| Compound | Space group | System | Theory | Remark | Change in the relaxed work of separation per W atom (its segregation energy from the crystal to the new surface, negative if it embrittles) [eV] | Relative change in the relaxed work of separation (from the pure crystal's) [%] |
|---|---|---|---|---|---|---|
| Ir | Fm-3m | brittle cleavage along a (111) sheet of W solutes occupying Ir lattice sites, 3.91 W per nm² or 1 per 4 primitive cells of the plane, neutral cell, cut between atomic planes 2.22 Å apart | r²SCAN | this method missed its lab check | 0.45 | 5.6 |